Computed values

| formula | symmetry | case | method | result |
|---|---|---|---|---|
| magnesium lead tin telluride MgPb2SnTe4 | P2/m, no. 10 | - | MACE-MPA-0 (machine-learned potential) | shear modulus (Hill average) 20.11 GPa; Young's modulus (Hill average) 51.40 GPa; Poisson's ratio (Hill average) 0.278; longitudinal speed of sound in a polycrystal 3.103 km/s; transverse speed of sound in a polycrystal 1.721 km/s; elastic Debye temperature 178.6 K |
| Ca2Ni3As | R-3m | - | PET-OMat-S (machine-learned potential) | shear modulus (Hill average) 36.57 GPa; Young's modulus (Hill average) 95.77 GPa; elastic constant C11 152.7 GPa; elastic constant C12 50.21 GPa; elastic constant C13 55.51 GPa; elastic constant C33 127.5 GPa |
| ordered RuIn0.2Al0.8 | P4/mmm, no. 123 | - | PET-OMAD-S (machine-learned potential) | shear modulus (Hill average) 92.75 GPa; Young's modulus (Hill average) 240.7 GPa; elastic constant C11 286.9 GPa; elastic constant C12 148.5 GPa; elastic constant C13 156.8 GPa; elastic constant C33 284.3 GPa |
| ordered In0.2Ga0.8Sb | Imm2, no. 44 | - | PET-OMat-S (machine-learned potential) | shear modulus (Hill average) 24.77 GPa; Young's modulus (Hill average) 61.84 GPa; Poisson's ratio (Hill average) 0.248; Vickers hardness (empirical estimate) 3.740 GPa; longitudinal speed of sound in a polycrystal 3.727 km/s; transverse speed of sound in a polycrystal 2.156 km/s |
| Ru-Co-Ni compound RuCo4Ni5 | P3m1, no. 156 | - | PET-OMat-S (machine-learned potential) | shear modulus (Hill average) 88.57 GPa; Young's modulus (Hill average) 230.2 GPa; elastic constant C11 329.2 GPa; elastic constant C12 142.0 GPa; elastic constant C13 109.9 GPa; elastic constant C33 340.1 GPa |
| CaH2S2 | P-3m1, no. 164 | constrained to the SrH2S2 lattice | r2SCAN+rVV10 | shear modulus (Hill average) 7.95 GPa; Young's modulus (Hill average) 18.70 GPa; elastic constant C11 31.92 GPa; elastic constant C12 12.20 GPa; elastic constant C13 1.18 GPa |
| zirconium indium bismuth arsenide Zr12In2BiAs | Fm-3, no. 202 | - | PET-MAD-S 1.6 (machine-learned potential) | shear modulus (Hill average) 51.33 GPa; Young's modulus (Hill average) 130.0 GPa; elastic constant C11 171.8 GPa; elastic constant C12 53.38 GPa; elastic constant C44 46.65 GPa; Poisson's ratio (Hill average) 0.267 |
| Ru2Rh2Cu2AlGa | P4mm, no. 99 | - | PET-OMat-S (machine-learned potential) | shear modulus (Hill average) 72.41 GPa; Young's modulus (Hill average) 192.6 GPa; elastic constant C11 239.4 GPa; elastic constant C12 177.4 GPa; elastic constant C13 158.5 GPa; elastic constant C33 234.9 GPa |